amorphous SiO2 of low density, one CO2 molecule, at one cell's bottleneck, in a ring of 9 Si and 9 O atoms, centred 2.81 Å from the nearest atom of the undisturbed glass, closest contact O to O 2.72 Å; r2SCAN+rVV10 (remark: not checked against measurements; the glass is a bond-switching model); activation energy for permeation, from the gas phase to the top of the easiest path through the glass: -0.28 eV; Ea for diffusion (highest transition state on the easiest route through the glass vs. the most stable site): 0.19 eV; ZPVE contribution to the permeation energy barrier: 0.03 eV
organosilicate glass (SiCOH) with two methyl groups to three Si (modelled as Si27C18O45H54), one H2 molecule, at one cell's bottleneck, centred 1.58 Å from the nearest atom of the undisturbed glass, closest contact H to H 2.11 Å; PBE0-D3(BJ) on r2SCAN+rVV10 geometries (remark: not checked against measurements; the glass is a bond-switching model); activation energy for permeation, from the gas phase to the top of the easiest path through the glass: 0.03 eV; Ea for diffusion (highest transition state on the easiest route through the glass vs. the most stable site): 0.17 eV
hydrogenated amorphous silicon carbide (a-SiC:H, 42 at.% H, Si40C44H60 cell), one CH4 molecule, diffusion bottleneck in a single cell, Si9C9 ring, centred 1.53 Å from the closest atom of the pristine glass, closest contact H···H at 1.67 Å; PBE0-D3(BJ) on r2SCAN+rVV10 geometries (remark: not checked against measurements; the glass is a bond-switching model); activation energy for permeation, from the gas phase to the top of the easiest path through the glass: 2.31 eV; Ea for diffusion (highest transition state on the easiest route through the glass vs. the most stable site): 2.70 eV